MoO(OH)_ads + H_ads → MoO_ads + H2O_ads on the Si termination of hexagonal MoSi2(10-11); harmonic transition-state theory on RPBE//rev-vdW-DF2 (remark: the saddle is only one stage's, and another may be higher; the barrier may be far too high, as the path may not begin at the reactant's lowest pose; DFT didn't follow the whole path); log10 of the forward rate constant in s⁻¹ (200 °C, per site at unit coverages) -6.3; log10 of the forward rate constant in s⁻¹ (300 °C, per site at unit coverages) -2.8; log10 of the forward rate constant in s⁻¹ (400 °C, per site at unit coverages) -0.4; log10 of the backward rate constant in s⁻¹ (300 °C, per site at unit coverages) 7.9
reaction Zr(MeCp)* → Zr(cyclo[C(CH3)CHCCHCH])* + H* on Al-terminated D023-ZrAl3(110); harmonic transition-state theory on optB88-vdW//rev-vdW-DF2 (remark: the same calculation in rev-vdW-DF2 missed its lab check on barriers); log10 of the forward rate constant in s⁻¹ (200 °C) -5.5; log10 of the forward rate constant in s⁻¹ (300 °C) -2.4; log10 of the forward rate constant in s⁻¹ (400 °C) -0.2; log10 of the backward rate constant in s⁻¹ (300 °C, per site at unit coverages) 2.4
Al(C2H5)I2* dissociating to AlI2* + C2H5* on Al/Cu-terminated θ-CuAl2 (101); harmonic transition-state theory on rev-vdW-DF2 (remark: this method missed its lab check on barriers); log10 of the forward rate constant in s⁻¹ (200 °C) 5.2; log10 of the forward rate constant in s⁻¹ (300 °C) 6.3; log10 of the forward rate constant in s⁻¹ (400 °C) 7.1; log10 of the backward rate constant in s⁻¹ (300 °C, per site at unit coverages) 9.1; log10 of the reaction probability per collision from the gas (300 °C) 0.0
the reaction Mo(NH3)Cp2* → MoCp2* + NH3* on Mo/N-terminated β-Mo2N(001); harmonic transition-state theory on r²SCAN+rVV10//rev-vdW-DF2 (remark: the same calculation in rev-vdW-DF2 missed its lab check on barriers; an adsorbate's ring lies on the surface, and has nearly left its metal; the barrier may be far too high, as the path may not begin at the reactant's lowest pose); log10 of the forward rate constant in s⁻¹ (200 °C) 5.0; log10 of the forward rate constant in s⁻¹ (300 °C) 6.3; log10 of the forward rate constant in s⁻¹ (400 °C) 7.3
OCHCHCO* → OCCHCO* + H* on Rh(100); harmonic transition-state theory on RPBE//rev-vdW-DF2; log10 of the forward rate constant in s⁻¹ (200 °C) 10.1; log10 of the forward rate constant in s⁻¹ (300 °C) 10.8; log10 of the forward rate constant in s⁻¹ (400 °C) 11.2; log10 of the backward rate constant in s⁻¹ (300 °C, per site at unit coverages) 8.2; log10 of the reaction probability per collision from the gas (300 °C) 0.0
the reaction SiFI3* → SiI3* + F* on Si/Ti-terminated C54-TiSi2(131) (axes a < b < c); harmonic transition-state theory on r²SCAN+rVV10//rev-vdW-DF2 (remark: the same calculation in rev-vdW-DF2 missed its lab check on barriers; an adsorbate has partly split; close to its periodic image, so may depend on the cell's size; the path may rise further; it probably has a faster way to split; only an estimate, as no saddle converged); log10 of the forward rate constant in s⁻¹ (200 °C) 4.6; log10 of the forward rate constant in s⁻¹ (300 °C) 6.0; log10 of the forward rate constant in s⁻¹ (400 °C) 6.9
on Ir(111), the step Ir(cyclo-C(CHCH3)CHCHCHCH)(CO)2(a) → Ir(CO)2(a) + cyclo-C(CHCH3)CHCHCHCH(a); harmonic transition-state theory on RPBE//rev-vdW-DF2 (remark: an adsorbate's ring lies on the surface, and has nearly left its metal); log10 of the forward rate constant in s⁻¹ (200 °C) 6.1; log10 of the forward rate constant in s⁻¹ (300 °C) 7.3; log10 of the forward rate constant in s⁻¹ (400 °C) 8.2
the reaction Mo(CH2CHCH2)(Cp)* → Mo(CH2CHCH2)* + (Cp)* on Mo(111); harmonic transition-state theory on RPBE//rev-vdW-DF2 (remark: an adsorbate's ring lies on the surface, and has nearly left its metal; DFT didn't follow the whole path); log10 of the forward rate constant in s⁻¹ (200 °C) 2.8; log10 of the forward rate constant in s⁻¹ (300 °C) 4.5; log10 of the forward rate constant in s⁻¹ (400 °C) 5.7
the reaction CH3C(CH2)CH2* → tmm* + H* on Hf/N-terminated HfN(100), tmm: trimethylenemethane; harmonic transition-state theory on optB88-vdW//rev-vdW-DF2 (remark: the same calculation in rev-vdW-DF2 missed its lab check on barriers); log10 of the forward rate constant in s⁻¹ (200 °C) 1.4; log10 of the forward rate constant in s⁻¹ (300 °C) 3.4; log10 of the forward rate constant in s⁻¹ (400 °C) 4.8; log10 of the backward rate constant in s⁻¹ (300 °C, per site at unit coverages) 0.2
reaction iPr-amd* → CH3CH(CH3)NC(CH3)NC(CH3)CH3* + H* on Al-terminated NiAl(100), iPr-amd: N,N'-diisopropylacetamidinate; harmonic transition-state theory on r²SCAN+rVV10//rev-vdW-DF2 (remark: the same calculation in rev-vdW-DF2 missed its lab check on barriers); log10 of the forward rate constant in s⁻¹ (200 °C) 6.7; log10 of the forward rate constant in s⁻¹ (300 °C) 7.6; log10 of the forward rate constant in s⁻¹ (400 °C) 8.2; log10 of the backward rate constant in s⁻¹ (300 °C, per site at unit coverages) 5.4
reaction NiCp2* → Ni(Cp)* + (Cp)* on Al-terminated Ni2Al3(10-11); harmonic transition-state theory on RPBE//rev-vdW-DF2 (remark: DFT didn't follow the whole path; the saddle is mainly another motion than the bond's breaking); log10 of the forward rate constant in s⁻¹ (200 °C) -0.3; log10 of the forward rate constant in s⁻¹ (300 °C) 2.0; log10 of the forward rate constant in s⁻¹ (400 °C) 3.7; log10 of the backward rate constant in s⁻¹ (300 °C, per site at unit coverages) -21.5; log10 of the reaction probability per collision from the gas (300 °C) -9.1
reaction Ru(hfac)2(CO)2* → Ru(hfac)(CO)2* + hfac* on Ru(0001), hfac: hexafluoroacetylacetonate; harmonic transition-state theory on r²SCAN+rVV10//rev-vdW-DF2 (remark: the same calculation in rev-vdW-DF2 missed its lab check on barriers; the saddle is mainly another motion than the bond's breaking); log10 of the forward rate constant in s⁻¹ (200 °C) -0.5; log10 of the forward rate constant in s⁻¹ (300 °C) 2.1; log10 of the forward rate constant in s⁻¹ (400 °C) 3.9; log10 of the backward rate constant in s⁻¹ (300 °C, per site at unit coverages) -14.3; log10 of the reaction probability per collision from the gas (300 °C) 0.0